We ran r²SCAN+rVV10 on sphalerite-type GaN with Be and Sn occupying 25% and 25% of the cation sublattice, respectively (stress-free, one quasi-random Ga24Be12Sn12N48 cell) and found that its N effective coordination number is 3.8 and its mean interatomic distance from N to its bonded neighbors is 1.931 Å.